Simulation summary

* amorphous InGaZnO4, metal with a share of the trapped electrons at an O vacancy (charge 0): HSE06 ΔSCF on r²SCAN geometries (remark: not checked against measurements; a learned potential made the glass; some sites may ionize in a larger cell; some sites include a lasting rearrangement of the glass) In 3d BE shift vs. the defect-free film's In mean (average of 50 In sites) -0.40 eV, lowest In 3d binding energy shift among 50 In sites with respect to the In average in the defect-free film -1.02 eV, maximum ΔEB(In 3d) over 50 In-occupied sites, referenced to the mean for In in the defect-free film 0.15 eV, In 3d XPS BE shift variability between sites where the probed atom is In (1 SD, n = 50) 0.28 eV, In 3d XPS binding-energy shift from the element's average in the defect-free film (mean over the 12 sites 3-fold coordinated by O) -0.29 eV, In 3d XPS binding-energy shift from the element's average in the defect-free film (mean over the 29 sites 4-fold coordinated by O) -0.44 eV